Calculated properties

* Ag4I2BrCl (space group I-42m): r²SCAN+rVV10 ΔEf -0.36 eV atom⁻¹
* La2AgC (space group Cmcm): r²SCAN number of electrons in occupied 5d states per La atom 2.1, number of electrons in occupied 4f states per La atom 0.2, mean energy of the filled lanthanum 4f states measured from the Fermi level -1.68 eV, number of electrons in occupied 4d states per Ag atom 9.8, mean energy of the filled silver 4d states measured from the Fermi level -5.03 eV, number of electrons in occupied 2p states per C atom 3.1
* AuN2Te (space group P-1): r²SCAN r2SCAN-calculated gap in the absence of spin-orbit effects 1.14 eV
* AgAu6 (space group R-3): r²SCAN ε′(633 nm) -13, imaginary permittivity ε″ at 633 nm 3.9
* MgZr5Sb3 (space group P63/mcm): r²SCAN number of electrons in occupied 4d states per Zr atom 3.4, mean energy of the filled zirconium 4d states measured from the Fermi level -1.95 eV, number of electrons in occupied 5s states per Sb atom 1.5, mean energy of the filled antimony 5s states measured from the Fermi level -10.36 eV, number of electrons in occupied 5p states per Sb atom 3.6, mean energy of the filled antimony 5p states measured from the Fermi level -3.81 eV
* Tl2CdFeCl6 (space group P4mm): r²SCAN+U+rVV10 E_hull 46 meV/atom, ρ 5.15 g/cc, ΔHf (incl. SOC) -1.186 eV atom⁻¹
* NiPdAuIn (space group Pmmm): r²SCAN ε′(633 nm) -6.3, imaginary permittivity ε″ at 633 nm 22
* HfPd6Zn (space group P4/mmm): r²SCAN number of electrons in occupied 5d states per Hf atom 2.7, mean energy of the filled hafnium 5d states measured from the Fermi level -3.05 eV, number of electrons in occupied 4d states per Pd atom 9.3, mean energy of the filled palladium 4d states measured from the Fermi level -2.75 eV, number of electrons in occupied 3d states per Zn atom 10, mean energy of the filled zinc 3d states measured from the Fermi level -6.91 eV